Task: estimate the r2SCAN-D4/SMD//B3LYP-D4 result for the aqueous cleavage of the Si-Si bond of SiH2(OH)-SiH2PH2 (a cluster model of phosphorus-doped silicon) by F⁻ (3 further explicit waters, etchant at 1 mol/L, associative path) (remark: this method missed its lab check).
Answer: Gibbs energy ΔG of the post-reactive complex relative to the reactants at infinite separation (25 °C) -59.6 kJ/mol

Task: estimate the r²SCAN result for zinc-blende SiC (3C, F-43m) with 3.7% As substitution on the Si sublattice (1.8×10²¹ dopants/cm³) (periodic neutral impurities, r2SCAN lattice of the undoped host) (remark: not checked against measurements).
Answer: shift of the Fermi level relative to the conduction band edge due to spin-orbit coupling (rigid-band undoped host, same electron count) 0.000 eV

Q: What does r2SCAN+rVV10 give for the etch step (*O)3SiH + HF(g) + NH3(g) → (*O)3SiF + H2(g) + NH3(g) (HF replacing H, with NH3 as the proton's relay) on α-cristobalite SiO2(101) with 4.9 Si-H per nm² (computational cell spanning 1.63 nm² in the surface plane) (remark: the saddle covers only a later part of the step; so low a frequency is only rough)?
A: The lower bound for the imaginary wavenumber at the transition state is 43 1/cm.

Task: estimate the LAK on r2SCAN geometries result for ZnO (P63mc) with B on 6.25% of the Zn sites (2.6×10²¹ cm⁻³) (periodic array of neutral dopants, at the undoped r2SCAN lattice, no spin-orbit coupling) (remark: the same calculation in HSE06 missed its lab check).
Answer: calculated ΔEg on doping (host-like band edges) -0.208 eV

Task: estimate the r²SCAN result for Al₃Ir (P6₃/mmc) (remark: not checked against measurements; the lattice has imaginary phonons at 295 K in one or more functionals).
Answer: total EPC strength λ 0.634, transport electron-phonon coupling constant λtr along a 0.314, transport electron-phonon coupling constant λtr along c 0.515 and logarithmically averaged phonon energy ħω_log 12.2 meV

Task: estimate the harmonic transition-state theory on r2SCAN+rVV10//rev-vdW-DF2 result for the conversion of the SiClOC(CH₃)(CHC(CH₃)(O)) adsorbate to acetylacetonate and SiCl adspecies at the Si-terminated (011) face of IrSi (Miller indices for a unit cell with b < a < c) (acac: acetylacetonate) (remark: the same calculation in rev-vdW-DF2 missed its lab check on barriers).
Answer: log₁₀ of the forward rate constant kf (s⁻¹) at 200 °C -0.8, log₁₀ of the forward rate constant kf (s⁻¹) at 300 °C 1.9, log₁₀ of the forward rate constant kf (s⁻¹) at 400 °C 3.8 and 300 °C reverse rate constant per site at unit coverages, log10(k/s⁻¹) 8.9

Q: What does RPBE give for the bcc Ta(110) / L12 Al3Sc(111) junction (listed from the bottom up, matched at 23:6 surface cells, strained by up to 1.9%, each crystal's close-packed rows turned from the last one's by 9°) (remark: the same calculation in r2SCAN missed its lab check; an idealized interface)?
A: The work of adhesion between the lower Ta and the upper Al₃Sc is 2.72 J/m².

Task: estimate the ωB97M-V//r2SCAN+rVV10 result for Si(CH3)3Cl/MgO(100) (clean surface) (coverage 0.71 per nm², reacted: split into SiC3H9 (on O) and Cl (on Mg), 1 Si-Cl bond opened) (remark: not checked against measurements; other products may be lower).
Answer: reactive chemisorption energy, gas-phase reference (negative = exothermic) -1.02 eV

Q: What does GGA-PBEsol give for tetragonal P42/nmc HfO₂ with Sc and Ta substituting 3.12% and 3.12% of the cations, respectively (stress-free, Hf₃₀ScTaO₆₄ SQS supercell, one configuration) (remark: the same calculation in r2SCAN+rVV10 missed its lab check; the cell is held, and may deform if free; linear only in small fields; functionals disagree widely)?
A: The direction-averaged clamped-strain static permittivity is 96.1, the lowest principal clamped static permittivity ε^S is 18.8, the intermediate principal component of the static permittivity tensor (clamped) is 121.5 and the maximum principal value of the clamped static dielectric tensor (constant strain) is 148.1.

Q: What does LAK on r2SCAN geometries give for an In atom (bonded to 5 O at 2.05 to 2.48 Å) in amorphous In-Ga-Zn oxide (In:Ga:Zn = 1:2:1) (defect-free, quenched sample 1) (remark: such values missed their lab check, which had only other elements; a learned potential made the glass)?
A: The ¹¹⁵In C_Q is 206 MHz.

Q: What does r2SCAN+rVV10 give for the reaction Hf(NMe2)4 → C8H23HfN4* + H* (by C-H scission; Hf(NMe2)4 = tetrakis(dimethylamido)hafnium) at a full inhibitor layer of butanethiol (bound by BuSH → C4H9S* + ½ H2; 6.1 per nm²), less one molecule per cell, on clean Cu(111) surface (cell footprint 1.48 nm²) (remark: not checked against measurements; a higher saddle may lie on the way)?
A: The TS energy relative to separated reactants is 2.40 eV and the Ea from the adsorbed state is 3.10 eV.

Task: estimate the ωB97M-V/SMD//B3LYP-D4 result for aqueous-phase Si–N bond cleavage by H2O in the silicon nitride model cluster Si(NH₂)F₂-NHSiH₃ (+3 explicit H2O, pure H2O, associative) (remark: this method missed its lab check; in ωB97M-V/SMD it lies below a neighboring minimum, so is no barrier from that side).
Answer: Gibbs free energy of TS3 (2 H transfers) relative to the separated reactants at 25 °C 32.2 kJ/mol